First-principles data

Task: estimate the B1WC result for tetragonal ZnAlBTe4 (I-4).
Answer: theoretical band gap 2.47 eV